Simulation summary

HSE06 gives a neutral V_Sn center (4-fold site) in SnSi3C [Cm] (relative to the pure elements, supercell of 30 atoms) (remark: doubtful: it includes the strain energy of another functional's geometry) a ΔEf of -0.06 eV.
HSE06 predicts that the (10-10) facet of Mg3IrCu2 [P-3m1] (3.8 Å thick film) has a calculated VBM–CBM gap of 0.00 eV.
PBEsol gives a (0001)-oriented film of TaAlSi (~11 Å thick) a work function of 4.06 eV.
r2SCAN predicts that a Ga_Cu center (site 1 of 2) in D0a Cu3Al (1 in every 24 substituted) has an energy of substitution of 0.09 eV.